Simulation summary

Ag3MgSr2Sb4 (space group P-4m2) | r2SCAN+rVV10 | interband imaginary permittivity ε″ at 3 eV: 17 | interband imaginary permittivity ε″ at 5 eV: 6.4
Nb2Cr3Si (space group R-3m) | r2SCAN | interband imaginary permittivity ε″ at 3 eV: 21 | interband imaginary permittivity ε″ at 5 eV: 12
MgCuAu14 (space group P4/mmm) | r2SCAN | interband imaginary permittivity ε″ at 0.5 eV: 62 | interband imaginary permittivity ε″ at 0.75 eV: 23 | interband imaginary permittivity ε″ at 1 eV: 11 | interband imaginary permittivity ε″ at 1.25 eV: 5.9 | interband imaginary permittivity ε″ at 1.5 eV: 3.5 | interband imaginary permittivity ε″ at 2 eV: 3.1
Hf5Si4 (space group P6_3/mcm) | r2SCAN | interband imaginary permittivity ε″ at 0.5 eV: 47 | interband imaginary permittivity ε″ at 0.75 eV: 31 | interband imaginary permittivity ε″ at 1 eV: 26 | interband imaginary permittivity ε″ at 1.25 eV: 23 | interband imaginary permittivity ε″ at 1.5 eV: 22 | interband imaginary permittivity ε″ at 2 eV: 22
Zn3Ca (space group R-3m) | r2SCAN | interband imaginary permittivity ε″ at 3 eV: 7.8 | interband imaginary permittivity ε″ at 5 eV: 5.4
Au2Ca2AsP (space group P-6m2) | r2SCAN | interband imaginary permittivity ε″ at 0.5 eV: 8.9 | interband imaginary permittivity ε″ at 0.75 eV: 11 | interband imaginary permittivity ε″ at 1 eV: 10 | interband imaginary permittivity ε″ at 1.25 eV: 6.6 | interband imaginary permittivity ε″ at 1.5 eV: 5.7 | interband imaginary permittivity ε″ at 2 eV: 18
CdPd2Sm2 (space group P4/mbm) | r2SCAN | interband imaginary permittivity ε″ at 3 eV: 14 | interband imaginary permittivity ε″ at 5 eV: 5.9
Sn3SeS3 (space group Cmcm) | r2SCAN+rVV10 | interband imaginary permittivity ε″ at 0.5 eV: 28 | interband imaginary permittivity ε″ at 0.75 eV: 13 | interband imaginary permittivity ε″ at 1 eV: 6.2 | interband imaginary permittivity ε″ at 1.25 eV: 5.8 | interband imaginary permittivity ε″ at 1.5 eV: 6.0 | interband imaginary permittivity ε″ at 2 eV: 8.4